Computed values

BaMg2Rh [Cmcm] by DFT (r2SCAN) -> second-order elastic constant C44 18.4 GPa, second-order elastic constant C55 29.3 GPa, second-order elastic constant C66 19.9 GPa
Y5Ga2B8 [P4/mbm] by DFT (r2SCAN) -> second-order elastic constant C11 244 GPa, second-order elastic constant C12 105 GPa, second-order elastic constant C13 51.6 GPa, second-order elastic constant C33 192 GPa, second-order elastic constant C44 86.7 GPa, second-order elastic constant C66 96.6 GPa
hexagonal Zr2Hf [No. 191] by DFT (r2SCAN) -> second-order elastic constant C11 188 GPa, second-order elastic constant C12 68.1 GPa, second-order elastic constant C13 46.4 GPa, second-order elastic constant C33 235 GPa, second-order elastic constant C44 48.0 GPa
orthorhombic Al5Ir6Mn [No. 65] by DFT (r2SCAN) -> second-order elastic constant C44 146 GPa, second-order elastic constant C55 146 GPa, second-order elastic constant C66 115 GPa
Rb5NpO6 [C2/m] by DFT (r2SCAN) -> second-order elastic constant C46 -2.6 GPa
orthorhombic Ir3RuNb2 [No. 65] by DFT (r2SCAN) -> second-order elastic constant C11 464 GPa, second-order elastic constant C12 225 GPa, second-order elastic constant C13 221 GPa, second-order elastic constant C22 467 GPa, second-order elastic constant C23 196 GPa, second-order elastic constant C33 505 GPa
orthorhombic Rb2S2 [No. 71] by r2SCAN+rVV10 -> second-order elastic constant C44 11.7 GPa, second-order elastic constant C55 2.6 GPa, second-order elastic constant C66 3.0 GPa
orthorhombic NiYGe2 [No. 63] by DFT (r2SCAN) -> second-order elastic constant C44 62.5 GPa, second-order elastic constant C55 50.3 GPa, second-order elastic constant C66 49.8 GPa
Y2ScHf3N6 [C2/m] by DFT (r2SCAN) -> second-order elastic constant C46 -5.3 GPa
Bi2RuO5 [P21/c] by DFT (r2SCAN) -> second-order elastic constant C44 36.1 GPa, second-order elastic constant C55 17.8 GPa, second-order elastic constant C66 41.2 GPa, second-order elastic constant C15 1.7 GPa, second-order elastic constant C25 -0.2 GPa, second-order elastic constant C35 -6.1 GPa
triclinic C12H10Br4 [No. 2] by r2SCAN+rVV10 -> second-order elastic constant C24 1.0 GPa, second-order elastic constant C25 0.2 GPa, second-order elastic constant C26 2.1 GPa, second-order elastic constant C34 -0.9 GPa, second-order elastic constant C35 -1.2 GPa, second-order elastic constant C36 0.3 GPa
ZrNi5Si2 [Immm] by DFT (r2SCAN) -> second-order elastic constant C11 254 GPa, second-order elastic constant C12 135 GPa, second-order elastic constant C13 170 GPa, second-order elastic constant C22 366 GPa, second-order elastic constant C23 116 GPa, second-order elastic constant C33 301 GPa